Within DFT (r2SCAN), ZrCuGeSb (P4/nmm) is found to have a DOS at E$_{F}$ of 0.15 per eV per atom.

Within DFT (r2SCAN), Y$_{2}$VPd$_{9}$ (P4/mmm) is found to have a DOS at E$_{F}$ of 0.36 per eV per atom.

Within DFT (r2SCAN), Cr3GeC (Cmcm) is found to have a DOS at E$_{F}$ of 0.45 per eV per atom.

Ca$_{2}$Co$_{2}$Rh$_{2}$IrB$_{4}$ (Fmmm) was studied in DFT (r2SCAN), where its DOS at E$_{F}$ equals 0.41 per eV per atom.

La$_{6}$Ir$_{3}$Te (P2$_{1}$/m) was studied in DFT (r2SCAN), where its DOS at E$_{F}$ equals 0.64 per eV per atom.

Zr$_{4}$AlC$_{2}$Se (P$\bar{6}$m2) was studied in DFT (r2SCAN), where its DOS at E$_{F}$ equals 0.20 per eV per atom.

Within r²SCAN+rVV10, cubic cerium iridium iodide Ce3IrI3 (I4132) is found to have a DOS at E$_{F}$ of 0.19 per eV per atom.

Cu5AuAl2 (Pbam) was studied in DFT (r2SCAN), where its DOS at E$_{F}$ equals 0.29 per eV per atom.

HfZrPd$_{2}$ (P4/mmm) was studied in DFT (r2SCAN), where its DOS at E$_{F}$ equals 0.95 per eV per atom.

Mg$_{4}$AgZn$_{3}$ (R$\bar{3}$m) was studied in DFT (r2SCAN), where its DOS at E$_{F}$ equals 0.29 per eV per atom.

Within DFT (r2SCAN), Y$_{2}$CuZn$_{2}$ (Immm) is found to have a DOS at E$_{F}$ of 0.80 per eV per atom.

Within r²SCAN+rVV10, Tl$_{2}$Cu$_{2}$GeTe$_{4}$ (Fmm2) is found to have a DOS at E$_{F}$ of 0.018 per eV per atom.